Relaxed structures from a DFT study of interstitial Zr at the Frank partial of interstitial type in Si (Fd-3m)

They can include metastable forms and reference structures, such as a clean host or a free molecule. Learned potentials proposed many of the starting structures, and made any amorphous part.

The defect in the dipole's cell (Si624Zr, charge +2, net moment 0.2 μB), relaxed in r2SCAN with forces of up to 0.20 eV/Å left:
625
Lattice="20.0514 -20.3168 -0.0005 20.2121 20.3168 -0.0013 0 0 15.3992" pbc="T T T"
Si 25.354 -12.401 0.012
Si 25.37 -10.06 0.042
Si 18.651 -9.757 0.015
Si 14.121 -9.159 0.005
Si 20.902 -9.008 0.03
Si 14.138 -6.768 0.038
Si 27.772 3.064 0.05
Si 23.297 5.952 0.026
Si 18.799 9.017 0.027
Si 21.042 9.779 0.004
Si 14.329 10.031 0.048
Si 14.352 12.372 0.021
Si 27.655 -9.548 0.082
Si 27.662 -7.171 0.087
Si 20.929 -6.656 0.061
Si 29.951 -6.703 0.066
Si 23.211 -5.967 0.075
Si 16.373 -5.9 0.056
Si 29.969 -4.355 0.111
Si 23.248 -3.586 0.104
Si 16.383 -3.522 0.101
Si 25.542 -2.876 0.121
Si 11.804 -2.811 0.112
Si 18.659 -2.74 0.101
Si 18.665 -0.368 0.144
Si 25.347 -0.444 0.146
Si 20.915 0.391 0.113
Si 20.994 2.762 0.08
Si 14.159 2.882 0.148
Si 16.442 3.597 0.113
Si 23.256 3.574 0.053
Si 16.491 5.97 0.08
Si 9.776 6.549 0.117
Si 18.766 6.668 0.055
Si 12.045 7.114 0.101
Si 12.048 9.488 0.082
Si 9.754 4.155 0.166
Si 14.172 0.464 0.259
Si 11.912 -0.299 0.416
Si 27.4 0.684 0.465
Si 8.304 -1.335 1.477
Si 6.018 -1.134 1.607
Si 5.954 1.127 1.664
Si 33.621 1.103 1.739
Si 31.315 1.326 1.685
Si 22.096 18.353 1.748
Si 19.745 -19.148 1.778
Si 6.391 -4.758 1.844
Si 8.51 -3.63 1.84
Si 35.857 -1.964 1.795
Si 33.735 -1.159 1.761
Zr 29.297 -0.685 1.751
Si 3.844 1.96 1.756
Si 37.808 1.98 1.774
Si 22.137 16.013 1.842
Si 19.949 19.159 1.776
Si 24.113 -16.058 1.876
Si 17.558 -15.995 1.86
Si 19.754 -15.199 1.87
Si 26.439 -13.255 1.937
Si 13.073 -13.204 1.88
Si 19.754 -12.868 1.903
Si 15.262 -12.231 1.898
Si 21.989 -12.14 1.918
Si 15.274 -9.872 1.927
Si 10.813 -9.554 1.892
Si 17.505 -9.018 1.943
Si 10.861 -7.179 1.886
Si 33.354 -4.777 1.921
Si 35.64 -4.269 1.888
Si 31.154 3.666 1.862
Si 26.59 3.845 1.935
Si 6.359 4.738 1.897
Si 33.296 4.779 1.859
Si 26.654 6.223 1.911
Si 28.83 7.264 1.882
Si 22.189 9.049 1.932
Si 28.886 9.634 1.884
Si 24.412 9.916 1.913
Si 17.715 12.144 1.92
Si 24.43 12.269 1.885
Si 19.945 12.884 1.897
Si 13.268 13.216 1.95
Si 26.617 13.235 1.865
Si 19.946 15.214 1.865
Si 28.743 -10.457 2.013
Si 22.016 -9.803 1.951
Si 24.294 -9.181 1.969
Si 31.022 -7.558 2.018
Si 24.327 -6.813 1.993
Si 17.523 -6.657 1.977
Si 26.613 -6.201 2.007
Si 12.984 -6.025 1.966
Si 19.787 -5.882 1.989
Si 26.699 -3.782 2.018
Si 12.971 -3.592 2.027
Si 19.814 -3.521 2.022
Si 29.054 -3.343 2.042
Si 22.1 -2.781 2.028
Si 15.232 -2.739 2.034
Si 22.011 -0.406 2.042
Si 24.221 0.396 2.037
Si 17.582 2.795 2.042
Si 24.395 2.805 1.98
Si 19.863 3.536 2.015
Si 19.905 5.898 1.983
Si 13.109 6.187 2.03
Si 22.16 6.69 1.961
Si 15.387 6.812 2.004
Si 8.693 7.482 2.028
Si 15.415 9.173 1.975
Si 17.687 9.81 1.951
Si 10.968 10.394 2.013
Si 17.561 0.421 2.096
Si 10.787 3.149 2.125
Si 13.068 3.785 2.065
Si 15.299 -0.346 2.159
Si 10.875 0.715 2.418
Si 27.459 0.802 3.192
Si 8.825 -0.065 3.341
Si 5.038 -1.922 3.553
Si 7.149 1.596 3.585
Si 34.661 1.939 3.639
Si 20.756 -18.339 3.706
Si 32.605 -1.652 3.714
Si 2.884 -1.154 3.663
Si 36.864 -1.15 3.709
Si 31 0.083 3.735
Si 2.843 1.158 3.679
Si 36.817 1.164 3.693
Si 18.949 18.35 3.707
Si 20.827 -15.997 3.79
Si 23.044 -15.26 3.804
Si 16.464 -15.224 3.788
Si 16.432 -12.901 3.819
Si 23.076 -12.947 3.84
Si 18.647 -12.092 3.831
Si 11.961 -10.211 3.819
Si 9.713 -6.531 3.803
Si 5.187 -4.21 3.76
Si 9.732 -4.143 3.788
Si 27.793 3.1 3.805
Si 7.438 3.881 3.819
Si 29.954 4.236 3.786
Si 34.505 4.233 3.777
Si 29.987 6.615 3.802
Si 32.129 7.745 3.805
Si 25.568 9.228 3.849
Si 27.739 10.27 3.817
Si 21.054 12.118 3.825
Si 27.788 12.632 3.796
Si 16.626 12.942 3.844
Si 23.263 12.933 3.808
Si 16.661 15.256 3.813
Si 23.23 15.252 3.773
Si 18.871 16.008 3.787
Si 25.356 -12.395 3.862
Si 25.375 -10.053 3.892
Si 18.658 -9.75 3.864
Si 27.659 -9.531 3.93
Si 14.124 -9.155 3.854
Si 20.909 -8.998 3.879
Si 27.67 -7.148 3.937
Si 14.141 -6.765 3.888
Si 20.943 -6.644 3.908
Si 16.377 -5.897 3.906
Si 23.229 -5.95 3.917
Si 32.275 -3.941 3.858
Si 23.296 -3.564 3.937
Si 25.607 -2.835 3.928
Si 25.48 -0.387 3.88
Si 21.014 2.759 3.943
Si 23.281 3.562 3.926
Si 23.31 5.941 3.889
Si 16.492 5.971 3.932
Si 18.767 6.669 3.908
Si 25.533 6.846 3.882
Si 18.799 9.018 3.878
Si 12.047 9.491 3.939
Si 21.043 9.779 3.857
Si 14.329 10.031 3.901
Si 14.352 12.372 3.876
Si 29.956 -6.651 3.975
Si 29.976 -4.286 4.008
Si 16.389 -3.519 3.951
Si 11.804 -2.811 3.963
Si 18.667 -2.738 3.953
Si 18.698 -0.367 4.016
Si 20.966 0.388 4.002
Si 14.16 2.883 3.999
Si 16.444 3.598 3.967
Si 9.753 4.156 4.016
Si 9.775 6.55 3.969
Si 12.043 7.116 3.953
Si 14.172 0.465 4.112
Si 28.846 -0.803 4.254
Si 11.911 -0.299 4.268
Si 8.299 -1.335 5.327
Si 6.012 -1.133 5.457
Si 5.946 1.127 5.514
Si 19.751 -19.145 5.63
Si 35.91 -1.975 5.645
Si 33.817 -1.13 5.619
Si 33.792 1.138 5.59
Si 31.535 1.438 5.566
Si 3.836 1.96 5.606
Si 37.816 1.983 5.628
Si 22.094 18.356 5.6
Si 19.948 19.162 5.63
Si 24.111 -16.058 5.726
Si 17.557 -15.991 5.71
Si 19.753 -15.198 5.719
Si 13.088 -13.184 5.73
Si 15.273 -12.217 5.748
Si 10.814 -9.563 5.745
Si 10.861 -7.186 5.737
Si 6.39 -4.757 5.694
Si 35.651 -4.271 5.743
Si 8.508 -3.629 5.69
Si 31.179 3.723 5.708
Si 6.356 4.739 5.747
Si 33.312 4.81 5.708
Si 28.837 7.236 5.743
Si 28.888 9.614 5.741
Si 24.43 12.27 5.738
Si 19.944 12.886 5.747
Si 26.616 13.236 5.717
Si 19.946 15.216 5.715
Si 22.135 16.016 5.692
Si 26.438 -13.253 5.787
Si 19.755 -12.867 5.753
Si 21.99 -12.139 5.767
Si 15.282 -9.861 5.776
Si 22.016 -9.803 5.801
Si 24.293 -9.179 5.818
Si 17.512 -9.009 5.792
Si 24.323 -6.812 5.842
Si 17.533 -6.648 5.825
Si 12.985 -6.028 5.816
Si 19.799 -5.873 5.836
Si 33.363 -4.772 5.78
Si 24.458 2.783 5.844
Si 26.702 3.65 5.841
Si 19.909 5.897 5.834
Si 26.711 6.087 5.795
Si 22.166 6.684 5.815
Si 22.191 9.045 5.784
Si 15.415 9.174 5.827
Si 17.686 9.812 5.801
Si 24.413 9.917 5.771
Si 17.715 12.146 5.771
Si 13.272 13.222 5.805
Si 28.743 -10.451 5.861
Si 31.028 -7.555 5.891
Si 26.604 -6.195 5.858
Si 26.647 -3.776 5.886
Si 12.972 -3.594 5.877
Si 19.838 -3.509 5.866
Si 22.136 -2.777 5.867
Si 15.234 -2.74 5.883
Si 22.178 -0.4 5.895
Si 17.565 0.419 5.947
Si 24.466 0.392 5.902
Si 17.588 2.794 5.892
Si 19.871 3.534 5.868
Si 13.066 3.786 5.915
Si 13.108 6.188 5.881
Si 15.386 6.813 5.854
Si 8.692 7.487 5.877
Si 10.968 10.396 5.872
Si 28.963 -3.308 6.019
Si 15.301 -0.347 6.008
Si 10.785 3.15 5.975
Si 10.871 0.715 6.267
Si 29.045 -0.937 6.56
Si 8.821 -0.064 7.189
Si 5.035 -1.92 7.405
Si 31.006 0.058 7.364
Si 7.145 1.597 7.434
Si 32.641 -1.621 7.544
Si 2.881 -1.152 7.517
Si 2.838 1.159 7.534
Si 34.72 1.951 7.526
Si 20.749 -18.338 7.565
Si 20.825 -15.997 7.641
Si 16.466 -15.219 7.639
Si 5.186 -4.208 7.609
Si 9.732 -4.145 7.636
Si 36.874 -1.148 7.575
Si 36.859 1.166 7.567
Si 34.508 4.242 7.632
Si 27.789 12.627 7.645
Si 23.229 15.257 7.621
Si 18.875 16.009 7.64
Si 18.955 18.35 7.567
Si 23.043 -15.259 7.654
Si 16.435 -12.897 7.67
Si 23.076 -12.946 7.69
Si 25.356 -12.393 7.712
Si 18.648 -12.092 7.682
Si 11.96 -10.223 7.671
Si 25.375 -10.05 7.742
Si 18.656 -9.752 7.715
Si 14.123 -9.159 7.704
Si 20.905 -9.004 7.728
Si 14.143 -6.767 7.737
Si 9.713 -6.534 7.652
Si 32.282 -3.905 7.7
Si 7.436 3.881 7.668
Si 29.959 4.189 7.659
Si 23.323 5.927 7.737
Si 29.984 6.579 7.662
Si 25.553 6.81 7.72
Si 32.125 7.729 7.658
Si 18.798 9.018 7.726
Si 25.578 9.203 7.691
Si 21.041 9.78 7.704
Si 27.74 10.264 7.666
Si 21.054 12.119 7.674
Si 14.354 12.373 7.728
Si 16.628 12.943 7.697
Si 23.261 12.939 7.655
Si 16.666 15.255 7.669
Si 27.661 -9.526 7.78
Si 27.666 -7.142 7.79
Si 20.934 -6.653 7.759
Si 29.95 -6.636 7.838
Si 23.215 -5.967 7.771
Si 16.38 -5.897 7.754
Si 23.26 -3.59 7.799
Si 16.395 -3.518 7.797
Si 25.549 -2.884 7.82
Si 11.803 -2.813 7.812
Si 18.678 -2.737 7.795
Si 18.732 -0.367 7.846
Si 21.019 0.382 7.823
Si 21.034 2.754 7.787
Si 27.902 2.841 7.765
Si 14.159 2.88 7.845
Si 23.307 3.546 7.774
Si 16.443 3.596 7.813
Si 16.491 5.97 7.779
Si 9.773 6.552 7.817
Si 18.766 6.669 7.755
Si 12.043 7.115 7.804
Si 12.048 9.489 7.792
Si 14.329 10.032 7.752
Si 29.984 -4.26 7.916
Si 25.547 -0.46 7.885
Si 9.75 4.156 7.865
Si 14.168 0.463 7.956
Si 11.908 -0.301 8.115
Si 27.797 0.314 8.131
Si 8.299 -1.335 9.175
Si 6.012 -1.132 9.306
Si 31.441 1.355 9.317
Si 5.945 1.128 9.366
Si 33.721 1.136 9.409
Si 19.755 -19.145 9.501
Si 6.39 -4.757 9.542
Si 8.508 -3.629 9.538
Si 35.896 -1.968 9.506
Si 33.8 -1.126 9.475
Si 3.834 1.96 9.46
Si 37.822 1.984 9.508
Si 22.137 16.02 9.542
Si 22.094 18.358 9.456
Si 19.947 19.162 9.492
Si 24.111 -16.058 9.576
Si 17.555 -15.991 9.562
Si 19.751 -15.199 9.571
Si 26.438 -13.253 9.636
Si 13.083 -13.201 9.581
Si 19.753 -12.868 9.604
Si 15.267 -12.226 9.598
Si 21.989 -12.141 9.618
Si 15.278 -9.869 9.627
Si 10.813 -9.567 9.594
Si 17.507 -9.015 9.642
Si 10.862 -7.189 9.586
Si 33.357 -4.763 9.62
Si 35.648 -4.266 9.593
Si 31.189 3.66 9.56
Si 6.356 4.739 9.597
Si 33.307 4.789 9.567
Si 26.714 6.064 9.644
Si 28.834 7.228 9.591
Si 22.19 9.045 9.627
Si 28.888 9.607 9.59
Si 17.687 9.81 9.649
Si 24.413 9.915 9.604
Si 17.717 12.144 9.621
Si 24.43 12.268 9.578
Si 19.945 12.886 9.596
Si 26.616 13.236 9.563
Si 19.949 15.216 9.566
Si 28.743 -10.45 9.712
Si 22.014 -9.806 9.651
Si 24.29 -9.183 9.669
Si 31.025 -7.548 9.742
Si 24.316 -6.819 9.696
Si 17.527 -6.654 9.676
Si 26.599 -6.208 9.717
Si 12.985 -6.03 9.665
Si 19.791 -5.88 9.687
Si 26.633 -3.797 9.745
Si 12.973 -3.595 9.724
Si 19.822 -3.517 9.72
Si 22.112 -2.786 9.727
Si 15.236 -2.741 9.729
Si 17.587 2.793 9.734
Si 24.461 2.761 9.702
Si 19.871 3.532 9.705
Si 26.72 3.615 9.688
Si 19.908 5.895 9.677
Si 13.109 6.18 9.726
Si 22.165 6.684 9.654
Si 15.385 6.811 9.701
Si 8.692 7.487 9.727
Si 15.416 9.171 9.674
Si 10.967 10.399 9.722
Si 13.27 13.229 9.652
Si 28.915 -3.178 9.837
Si 22.135 -0.409 9.766
Si 15.305 -0.348 9.846
Si 17.571 0.418 9.775
Si 24.405 0.364 9.79
Si 10.784 3.148 9.822
Si 13.066 3.78 9.761
Si 10.87 0.714 10.114
Si 28.816 -0.726 10.195
Si 8.823 -0.065 11.037
Si 30.86 0.035 11.131
Si 5.039 -1.92 11.255
Si 7.148 1.596 11.282
Si 20.755 -18.338 11.428
Si 32.548 -1.618 11.359
Si 2.886 -1.153 11.37
Si 36.859 -1.15 11.433
Si 2.843 1.158 11.392
Si 36.802 1.162 11.421
Si 34.64 1.932 11.368
Si 18.944 18.35 11.426
Si 20.826 -15.997 11.492
Si 23.043 -15.259 11.505
Si 16.461 -15.227 11.494
Si 16.428 -12.905 11.521
Si 23.076 -12.947 11.541
Si 18.643 -12.097 11.532
Si 11.958 -10.226 11.52
Si 9.713 -6.532 11.499
Si 5.187 -4.208 11.458
Si 9.732 -4.144 11.484
Si 32.266 -3.909 11.54
Si 7.438 3.881 11.517
Si 29.954 4.174 11.498
Si 34.502 4.228 11.488
Si 29.986 6.57 11.507
Si 25.537 6.832 11.543
Si 32.122 7.725 11.506
Si 25.57 9.218 11.527
Si 21.04 9.78 11.549
Si 27.738 10.267 11.51
Si 21.054 12.119 11.521
Si 27.788 12.63 11.491
Si 16.63 12.941 11.545
Si 23.26 12.94 11.497
Si 16.667 15.254 11.514
Si 23.23 15.257 11.469
Si 18.875 16.008 11.489
Si 25.356 -12.395 11.562
Si 25.374 -10.052 11.593
Si 18.651 -9.757 11.565
Si 27.66 -9.532 11.633
Si 14.12 -9.162 11.554
Si 20.901 -9.009 11.579
Si 27.662 -7.149 11.642
Si 14.139 -6.77 11.587
Si 20.927 -6.659 11.61
Si 23.208 -5.973 11.624
Si 16.375 -5.9 11.605
Si 16.386 -3.522 11.648
Si 18.663 -2.741 11.647
Si 21.014 2.756 11.632
Si 23.283 3.554 11.606
Si 23.311 5.934 11.579
Si 16.49 5.969 11.626
Si 18.764 6.668 11.599
Si 12.046 7.103 11.647
Si 18.798 9.018 11.573
Si 12.053 9.472 11.629
Si 14.331 10.029 11.597
Si 14.357 12.37 11.57
Si 29.933 -6.597 11.664
Si 29.953 -4.195 11.719
Si 23.245 -3.596 11.654
Si 25.533 -2.892 11.677
Si 11.804 -2.813 11.659
Si 18.692 -0.369 11.694
Si 20.958 0.383 11.667
Si 14.158 2.88 11.693
Si 27.874 2.854 11.651
Si 16.441 3.596 11.657
Si 9.752 4.154 11.714
Si 9.774 6.548 11.665
Si 25.492 -0.469 11.769
Si 14.17 0.463 11.799
Si 11.911 -0.3 11.959
Si 27.736 0.324 12.043
Si 8.305 -1.334 13.024
Si 31.327 1.325 13.118
Si 6.018 -1.133 13.156
Si 5.956 1.127 13.216
Si 19.733 -19.147 13.347
Si 35.842 -1.966 13.347
Si 33.723 -1.142 13.299
Si 33.632 1.118 13.265
Si 3.847 1.96 13.309
Si 22.096 18.354 13.305
Si 19.95 19.16 13.341
Si 24.112 -16.058 13.426
Si 17.555 -15.995 13.413
Si 19.752 -15.201 13.421
Si 13.075 -13.209 13.431
Si 15.261 -12.232 13.448
Si 10.812 -9.563 13.441
Si 10.86 -7.185 13.435
Si 6.392 -4.755 13.391
Si 35.644 -4.271 13.434
Si 8.51 -3.629 13.387
Si 37.79 1.979 13.353
Si 31.162 3.646 13.412
Si 6.358 4.737 13.446
Si 33.296 4.777 13.418
Si 28.832 7.237 13.432
Si 28.887 9.614 13.435
Si 24.404 9.93 13.441
Si 24.427 12.279 13.422
Si 19.946 12.884 13.447
Si 26.615 13.239 13.41
Si 19.947 15.214 13.416
Si 22.137 16.014 13.393
Si 26.438 -13.256 13.486
Si 19.751 -12.87 13.454
Si 21.987 -12.142 13.468
Si 15.274 -9.873 13.477
Si 22.012 -9.807 13.501
Si 24.29 -9.185 13.519
Si 17.504 -9.019 13.493
Si 31.029 -7.58 13.541
Si 24.314 -6.819 13.547
Si 17.522 -6.658 13.527
Si 12.983 -6.029 13.515
Si 19.785 -5.884 13.538
Si 33.359 -4.775 13.456
Si 24.416 2.784 13.54
Si 26.648 3.714 13.489
Si 19.9 5.899 13.525
Si 26.683 6.13 13.474
Si 22.154 6.692 13.497
Si 22.185 9.051 13.474
Si 15.417 9.172 13.524
Si 17.688 9.809 13.5
Si 10.97 10.377 13.546
Si 17.717 12.143 13.471
Si 13.269 13.217 13.491
Si 28.743 -10.46 13.559
Si 26.599 -6.213 13.571
Si 26.63 -3.797 13.596
Si 12.97 -3.595 13.575
Si 19.811 -3.521 13.571
Si 22.097 -2.787 13.578
Si 15.23 -2.741 13.581
Si 22.057 -0.41 13.601
Si 17.546 0.419 13.626
Si 24.291 0.384 13.601
Si 17.577 2.794 13.584
Si 19.857 3.537 13.552
Si 13.068 3.782 13.612
Si 13.11 6.183 13.578
Si 15.387 6.811 13.552
Si 8.692 7.481 13.576
Si 28.925 -3.204 13.694
Si 15.29 -0.348 13.698
Si 10.787 3.148 13.673
Si 10.877 0.714 13.964
Si 28.763 -0.737 14.147
Si 8.829 -0.067 14.889
Si 30.895 0.008 15.015
Si 5.044 -1.923 15.104
Si 7.156 1.596 15.134
Si 32.552 -1.677 15.237
Si 2.891 -1.155 15.216
Si 2.847 1.157 15.232
Si 34.586 1.923 15.215
Si 20.76 -18.339 15.261
Si 20.827 -15.998 15.341
Si 16.46 -15.231 15.341
Si 9.712 -6.529 15.349
Si 5.188 -4.211 15.309
Si 9.732 -4.141 15.335
Si 36.84 -1.154 15.265
Si 36.764 1.16 15.265
Si 29.944 4.205 15.347
Si 34.499 4.223 15.333
Si 27.787 12.637 15.34
Si 23.232 15.251 15.321
Si 18.869 16.008 15.338
Si 18.931 18.351 15.263
Si 23.044 -15.261 15.354
Si 16.426 -12.908 15.37
Si 23.073 -12.949 15.39
Si 18.641 -12.098 15.382
Si 11.959 -10.217 15.369
Si 32.261 -3.972 15.383
Si 7.44 3.881 15.368
Si 29.985 6.597 15.357
Si 25.509 6.882 15.377
Si 32.124 7.737 15.355
Si 25.556 9.252 15.368
Si 27.736 10.277 15.355
Si 21.055 12.117 15.373
Si 16.626 12.942 15.394
Si 23.264 12.932 15.353
Si 16.659 15.256 15.363
